| Crystal | Space group | Case | Functional | Result |
|---|---|---|---|---|
| Hf2Zr2SnS10 | P-3m1 | +0.75% biaxial strain in the (0001) plane | r2SCAN+rVV10 | hole effective mass (harmonic mean over directions) 0.692 m₀ |
| monoclinic ordered WSe0.25Te1.75 | Pm | +1.5% biaxial strain in the (001) plane | r2SCAN+D3(BJ) | longest W bond length in the first coordination shell 2.918 Å; strain perpendicular to the (001) plane -1.783 % |